[r²SCAN+rVV10] clean Ru(0001) surface, reaction CHO2* → CHO* + O* at a full inhibitor layer of HCOOH (bound by HCOOH → CHO2* + ½ H2; 7.6 per nm²), 1.57 nm² periodic slab model: QTAIM charge of the reacting Ru atom at the transition state = 0.15 e, QTAIM charge of the reacting O atom at the transition state = -0.70 e, QTAIM charge of the reacting C atom at the transition state = 0.76 e
[r²SCAN+rVV10] clean TiN(100), reaction acetone → C3H5O* + H* (by C-H scission, on the surface's metal atoms), 1.16 nm² periodic slab model (remark: this method missed its lab check on barriers): reaction barrier from the adsorbed state = 1.15 eV, transition-state level, with the zero of energy at the separated reactants = -0.17 eV